DFT results

According to PBEsol (partly with r2SCAN force constants) + T-matrix and Boltzmann transport, Mg on Si's site in 4H-SiC (P63mc) (4H polytype, quasi-cubic (k) Si site, charge -2, no free-carrier scattering, 1e20 defects/cm³, averaged over directions) (remark: the same calculation in r2SCAN missed its lab check on dopants that give free carriers; the defect's scattering is probably a little low) has a lattice thermal conductivity at 300 K (free paths limited by boundaries to 20 nm) of 26.4 W/(m K), a lattice thermal conductivity at 300 K (free paths limited by boundaries to 100 nm) of 62.8 W/(m K) and a lattice thermal conductivity at 300 K (free paths limited by boundaries to 1000 nm) of 142 W/(m K).